Formula	Space group	Functional	Energy difference between the n-type and p-type doping limits [eV]
Lu₂MoO₆	C2/c, #15	derived from HSE06, and from the study of doping limits (r2SCAN, against HSE06's band edges)	1.85
ordered Mg₀.₅Cd₀.₅SiP₂	I4̄, #82	derived from HSE06, and from the study of doping limits (r2SCAN, against HSE06's band edges)	2.07
beta-Ge3N4	P63/m	derived from HSE06, and from the study of doping limits (r2SCAN, against HSE06's band edges)	3.87
PdV₂O₆	C2/c, #15	derived from HSE06, and from the study of doping limits (r2SCAN, against HSE06's band edges)	1.86
Al8SbP7	F-43m	derived from HSE06, and from the study of doping limits (r2SCAN, against HSE06's band edges)	2.90
TlGe₃SbTe₅	Cm, #8	derived from HSE06, and from the study of doping limits (r2SCAN, against HSE06's band edges)	-0.02
corundum-type indium oxide	-	derived from HSE06, and from the study of doping limits (r2SCAN, against HSE06's band edges)	3.96
BaCdAsF	P4/nmm, #129	derived from HSE06, and from the study of doping limits (r2SCAN, against HSE06's band edges)	1.81
orthorhombic zinc tin nitride	Pna2₁, #33	derived from HSE06, and from the study of doping limits (r2SCAN, against HSE06's band edges)	1.49
RhTaO4	I41md	derived from HSE06, and from the study of doping limits (r2SCAN, against HSE06's band edges)	0.94
ordered Mg₀.₂₅Cd₀.₂₅Zn₀.₅Te	I4̄, #82	derived from HSE06, and from the study of doping limits (r2SCAN, against HSE06's band edges)	2.26
ZnSnSbP	Cc, #9	derived from HSE06, and from the study of doping limits (r2SCAN, against HSE06's band edges)	1.01